Simulation summary

compound & method & interfacial energy σ [J/m^2] \\
\hline
MgAg contact on ZnO(10-10) & r2SCAN meta-GGA & -2.42 \\
Gd contact on 4H-SiC(0001) & r2SCAN meta-GGA & 0.63 \\
Hf5Si3 on 6H-SiC(000-1) & r2SCAN meta-GGA & 1.71 \\
W$_5$Si$_3$ contact on AlSb(001) & r2SCAN meta-GGA & 1.69 \\
HfC contact on GaN(10-10) & r2SCAN meta-GGA & 1.49 \\
CrP$_2$ contact on AlGaAs$_2$(001) & r2SCAN meta-GGA & 1.27 \\
Nb6C5 on 4H-SiC(0001) & r2SCAN meta-GGA & 1.52 \\
V$_2$H contact on Si(100) & r2SCAN meta-GGA & 0.58 \\
CuTe contact on AlGaN$_2$(10-10) & r2SCAN meta-GGA & 1.81 \\
WN contact on Ga$_2$AsP(110) & r2SCAN meta-GGA & -1.08 \\
NbCrN on InGaP2(001) & r2SCAN meta-GGA & 0.29 \\
MoNi$_4$ contact on ZnS(110) & r2SCAN meta-GGA & 1.29 \\